compound  space group  method  remark  result
CaLa5Y4  P4/mmm, No. 123  DFT (r2SCAN)  -  occupation n_5d per La atom 2.5; occupied La 5d band center relative to the Fermi level -0.91 eV; occupation n_4f per La atom 0.1; occupied La 4f band center relative to the Fermi level -0.57 eV; occupation n_4d per Y atom 1.8; occupied Y 4d band center relative to the Fermi level -0.82 eV
C16H17NO2S  P21, No. 4  r2SCAN+rVV10  -  average atomic basin volume of carbon from Bader analysis 10.7 Å³; average atomic basin volume of hydrogen from Bader analysis 6.5 Å³; average atomic basin volume of oxygen from Bader analysis 18.2 Å³; average atomic basin volume of nitrogen from Bader analysis 13.7 Å³; average atomic basin volume of sulfur from Bader analysis 5.8 Å³
Sc6CSe3S2  C2/m  DFT (r2SCAN)  -  mean atoms-in-molecules (AIM) charge on Sc 1.64 e; mean atoms-in-molecules (AIM) charge on C -2.40 e; mean atoms-in-molecules (AIM) charge on Se -1.41 e; mean atoms-in-molecules (AIM) charge on S -1.60 e
Rb2CdGeCl6  Fm-3m  r2SCAN+rVV10 shifted to the HSE06 gap  -  lowest photon energy with direct absorption coefficient α_dir ≥ 10 μm⁻¹ 3.52 eV; α_dir(589 nm) 0.00 per μm; photovoltaic efficiency limit of a 0.5 μm film from direct optical transitions 0.8 %
La3RhPd2InSn2  Amm2, No. 38  DFT (r2SCAN)  -  real part of the dielectric constant at a wavelength of 633 nm 2.5; optical dielectric constant (imaginary part, 633 nm) 18
Pd2CuAu3In3  P-62m  DFT (r2SCAN)  -  cell volume per atom 17.4 Å³/atom
Ca2Pd2ZnGa  Ibam, No. 72  DFT (r2SCAN)  -  Ca 3d contribution to N(EF) in states per eV per Ca atom 0.45; Pd 4d contribution to N(EF) in states per eV per Pd atom 0.16; Zn 3d contribution to N(EF) in states per eV per Zn atom 0.008; Ga 4s contribution to N(EF) in states per eV per Ga atom 0.077; Ga 4p contribution to N(EF) in states per eV per Ga atom 0.64
Ca2AgAuSb2  Pm, No. 6  r2SCAN+rVV10  -  occupation n_5p per Sb atom 4.4; occupied Sb 5p band center relative to the Fermi level -2.98 eV
Ca6AgIn5  P2/m  DFT (r2SCAN)  -  bulk modulus K 38 GPa
SrCoO3  R-3m, No. 166  r2SCAN+U  -  occupation n_3d per Co atom 6.8; occupied Co 3d band center relative to the Fermi level -4.99 eV; occupation n_2p per O atom 5.1; occupied O 2p band center relative to the Fermi level -2.52 eV
Co3Ga2Ge  Cmmm, No. 65  DFT (r2SCAN)  -  unscreened plasma energy of the conduction electrons 5.59 eV; minimum Drude plasma frequency over polarization directions 5.24 eV; percentage of solar radiation absorbed by an opaque slab 47 %; visible light transmittance of a 10 nm film 30 %; avg. Im ε_inter for λ from 800 to 2500 nm 8.7
Ti3VAl2N2  P3m1, No. 156  DFT (r2SCAN)  metallic, and in good metals electrons carry most of the heat  electronic contribution to the thermal conductivity at 300 K (Wiedemann–Franz law) 22 W/m-K; B/G 1.24; longitudinal elastic wave velocity (vl) 8.65 km/s; sound velocity vT (shear mode) 5.39 km/s; mean sound velocity vm 5.94 km/s; T_Debye 758 K; minimum lattice thermal conductivity κ_min 2.0 W/m-K